Compound & Case & Functional & Remark & ¹⁷O principal hyperfine coupling constant (smallest in magnitude) [MHz] & ¹⁷O A-tensor eigenvalue of intermediate magnitude [MHz] & Oxygen-17 hyperfine interaction tensor eigenvalue farthest from zero [MHz] & Core correction A$_{1c}$ to the ¹⁷O Fermi-contact hyperfine coupling [MHz] \\
\hline
ferroelectric orthorhombic hafnium(IV) oxide & Sc-Al pair ($\mathrm{Sc_{Hf}}$–$\mathrm{Al_{Hf}}$), charge -1, spin 1/2, about C1 symmetry, nucleus: O with 1 Al at 1.99 Å and 2 Hf at 2.05 to 2.17 Å, 2.32 Å from the atom with the most spin & HSE & this charge is never the stable one; the electron may be partly the host's own & -10.9 & -11.6 & -107 & 26.8 \\